First-principles data

formula; space group; system; functional; remark; result
Na2YBiTe2Se2; P2/m, monoclinic; -; PBEsol; doubtful; electron effective mass 0.20 m_e
Cs3Li2I5; Imm2; -; PET-OMAD-S (machine-learned potential); -; lowest optical phonon at the zone centre (negative if imaginary) 26.91 cm⁻¹
MoWTi2Si2Ge6; C2, monoclinic; -; r2SCAN; -; formation energy -0.20 eV/atom
ZrTiAs; I4/mmm, tetragonal; 10 GPa; rMS-RPBEl; -; volume 16.6 Å³/atom
Rb2LaBiSe4; P2/m; -; vdW-DF3-opt1; -; volume 32.2 Å³/atom
LaRhAs; P63/mmc; -; SevenNet-l3i5 (machine-learned potential); without LO-TO splitting; highest zone-center phonon 190 cm-1
Mo3WN2; Pmm2, orthorhombic; +1% [001] uniaxial strain; r2SCAN; without LO-TO splitting; highest zone-center phonon 572 cm-1
MgGa2S3Te; P1; -; r2SCAN; -; formation energy -0.95 eV/atom
MnGa2S4; I-4; -; rVV10+U; -; largest spin moment on one atom 4.517 μB
In3TaS4; I-43m; -; PBEsol; -; bulk modulus 26 GPa
Ca3S2Te; P-3m1, trigonal; (0001) plane strained biaxially by -2.25%; r2SCAN; -; strain normal to the (0001) plane 1.608 %
Mg2HgZn5S8; P3m1, trigonal; -; GW (G0W0 from PBEsol); -; computed band gap 2.02 eV